Ta-W-Mo compound Ta$_{2}$W$_{3}$Mo (Cmm2, no. 35), (010) face, 4.5 Å thick film / DFT (PBEsol) / work function Φ: 4.7 eV
ZnGeN2 (P21/c), (010) surface, 9.6 Å film / HSE06@PBE / electron affinity χ: 3.9 eV